Compound & Space group & System & Theory & Remark & Result \\
\hline
IrPd$_2$Y$_8$ & #12 & - & DFT-r2SCAN & - & DOS at the Fermi level 0.88 per eV per atom \\
AuB$_4$Pd$_{12}$ & #204 & 197Au Mössbauer resonance & DFT-r2SCAN & - & Au quadrupole splitting 0.00 mm/s \\
BaP$_2$S$_8$Te & #148 & - & DFT-HSE06 & - & calculated band gap 1.9 eV \\
Ge$_2$PdSc$_2$ & #127 & - & DFT-r2SCAN & - & ⟨q$_{Bader}$⟩(Sc) 1.52 e; ⟨q$_{Bader}$⟩(Pd) -0.99 e; ⟨q$_{Bader}$⟩(Ge) -1.03 e \\
B$_2$H$_8$Mg & #22 & - & DFT-r2SCAN & - & electron effective mass for density of states calculations 0.79 m_e; effective DOS N$_c$ (T = 300 K) 1.7e+19 cm^-3; E$_{CB2}$ − E$_{CB1}$ 0.40 eV; hole effective mass 6.5 m_e; m$_{dh}$* 6.4 m_e; valence band effective density of states N$_v$ at 300 K 4.1e+20 cm^-3 \\
F$_3$In & #62 & - & DFT-r2SCAN & - & nearest-neighbour bond length d(In–F) 2.07 angstrom \\
Ag$_2$As$_3$La$_2$ & #12 & - & r2SCAN shifted to the HSE06 gap & - & calculated absorption onset energy minus bandgap 0.43 eV; optical absorption edge at 10 μm⁻¹ (direct transitions only) 1.21 eV; direct absorption coefficient at 589 nm 31 per μm; ideal PCE at 0.5 μm absorber thickness (direct transitions only) 6.6 % \\
FeHfMn & #74 & - & DFT-r2SCAN & - & K$_0$ 129 GPa \\
Hf$_3$Pt$_5$ & #123 & - & DFT-r2SCAN & - & absorption cross section per particle volume (C$_{abs}$/V) for a small sphere immersed in water, 400 to 700 nm 10 μm²/μm³; absorption cross section per particle volume (C$_{abs}$/V) for a small sphere immersed in water, 700 to 1350 nm 9.3 μm²/μm³ \\
Bi$_2$IO$_4$Pr & #123 & - & DFT-r2SCAN & - & electric field gradient V$_{zz}$ at Bi -17.0 ×10²¹ V/m²; (V$_{xx}$ − V$_{yy}$)/V$_{zz}$ at the Bi site 0.00; magnitude of the Bi quadrupole coupling constant 174 MHz; highest ν$_{NQR}$(Bi) 29.0 MHz; electric field gradient V$_{zz}$ at O 7.68 ×10²¹ V/m²; (V$_{xx}$ − V$_{yy}$)/V$_{zz}$ at the O site 0.81 \\
Cu$_5$GaPt$_6$ & #71 & - & DFT-r2SCAN & - & mean imaginary dielectric constant ε₂ due to interband transitions at wavelengths of 800 to 2500 nm 29 \\
Na2Mg(SeO4)2·2H2O & P-1 & - & DFT-r2SCAN & - & electron effective mass for density of states calculations 0.55 m_e; effective DOS N$_c$ (T = 300 K) 1e+19 cm^-3; E$_{CB2}$ − E$_{CB1}$ 1.23 eV; hole effective mass 6.9 m_e; m$_{dh}$* 7.2 m_e; valence band effective density of states N$_v$ at 300 K 4.9e+20 cm^-3 \\
Al$_2$FeNi & #225 & - & DFT-r2SCAN & metallic, and in good metals electrons carry most of the heat & B/G ratio 1.41; compressional wave velocity 7.02 km s⁻¹; transverse wave speed c$_T$ 4.24 km s⁻¹; v$_m$ 4.68 km s⁻¹; Debye temperature 612 K; glass limit of κ$_{lat}$ 1.7 W/m-K \\
Mg$_2$Rh$_3$W & #123 & - & DFT-r2SCAN & - & calculated band gap 0.0 eV \\
CsBa2CoO4 & Cmcm & - & r2SCAN+U & - & effective mass of electrons 36.00 m_e \\
PtRu & #129 & - & DFT-r2SCAN & - & V/N 14 Å^3/atom \\
ordered Ba$_{0.75}$Sr$_{0.25}$Mg$_2$ & #160 & - & DFT-r2SCAN & - & PDOS(E$_F$) of barium 5d orbitals per eV per atom of Ba 1.77; PDOS(E$_F$) of strontium 4d orbitals per eV per atom of Sr 1.46 \\
PtPS4 & P-1 & - & r2SCAN+rVV10 & metallic, and in good metals electrons carry most of the heat & B/G ratio 2.06; compressional wave velocity 2.53 km s⁻¹; transverse wave speed c$_T$ 1.38 km s⁻¹; v$_m$ 1.53 km s⁻¹; Debye temperature 158 K; glass limit of κ$_{lat}$ 0.35 W/m-K \\
Al$_2$MgPd$_4$Y & #166 & - & DFT-r2SCAN & - & unscreened free-electron (Drude) plasma energy 5.75 eV; minimum unscreened plasma energy over polarizations 5.10 eV; energy of the lowest plasmon mode 13.18 eV; plasmonic FOM (−Re ε/Im ε) at 633 nm 1.6; solar absorptance of an opaque sample 29 %; visible light transmittance of a 10 nm film 48 % \\
Cl$_6$LaLiPb & #163 & - & r2SCAN+rVV10 & - & ⟨q$_{Bader}$⟩(Li) 0.92 e; ⟨q$_{Bader}$⟩(Pb) 1.38 e; ⟨q$_{Bader}$⟩(La) 2.13 e; ⟨q$_{Bader}$⟩(Cl) -0.74 e \\
AtCuFeO$_6$ & #102 & - & r2SCAN+U & - & abs(m$_{spin}$) on Cu (SOC) 0.92 μ_B; abs(m$_{spin}$) on Fe (SOC) 3.88 μ_B \\
AgPt$_3$Sb$_4$Sr$_2$ & #115 & - & DFT-r2SCAN & - & reflectance at 450 nm 37 %; reflectance at 550 nm 36 %; reflectance at 633 nm 49 %; reflectance at 650 nm 52 % \\
RhPdPtSn & F-43m & - & DFT-r2SCAN & - & interband contribution to ε$_2$ at 0.5 eV 51; interband contribution to ε$_2$ at 0.75 eV 42; interband contribution to ε$_2$ at 1 eV 30; interband contribution to ε$_2$ at 1.25 eV 32; interband contribution to ε$_2$ at 1.5 eV 21; interband contribution to ε$_2$ at 2 eV 20 \\
Y2Ni3CuSi4 & P-4m2 & - & DFT-r2SCAN & - & interband contribution to ε$_2$ at 0.5 eV 42; interband contribution to ε$_2$ at 0.75 eV 31; interband contribution to ε$_2$ at 1 eV 31; interband contribution to ε$_2$ at 1.25 eV 20; interband contribution to ε$_2$ at 1.5 eV 13; interband contribution to ε$_2$ at 2 eV 11 \\
C$_{10}$H$_{12}$FeN$_6$O$_2$PdS$_4$ & #2 & - & r2SCAN+rVV10 & - & average iron spin moment with its induced spin polarisation included 4 μ_B \\
Rb3Cu2F6 & I4/mmm & - & DFT-r2SCAN & - & magnetization 0.063 T; spin polarization of the density of states at the Fermi level -100 % \\
CHf$_2$Sn MAX phase & - & - & DFT-r2SCAN & - & band center ε_2p − E$_F$ of occupied C states -3.96 eV \\
CsCdVO4 & P21 & - & DFT-r2SCAN & - & V/N 20 Å^3/atom \\
Ag$_2$As$_2$CsRb$_3$ & #6 & - & r2SCAN+rVV10 & - & incompressibility K 21.7 GPa \\
LaFeNi3Cu & P-6m2 & - & DFT-r2SCAN & - & real part of the dielectric function at 633 nm -8.4; Im(ε) at 633 nm 25 \\
VCr2C & Cmcm & - & DFT-r2SCAN & - & real part of the dielectric function at 633 nm 2.7; Im(ε) at 633 nm 30 \\
Na3LiMn2O6 & C2/m & - & r2SCAN+U & - & electron effective mass along [010] 1.6 m_e; electron effective mass m$_e$* at 10° to [101] 2.0 m_e; electron effective mass m$_e$* at 16° to [10$\bar{1}$] 3.9 m_e \\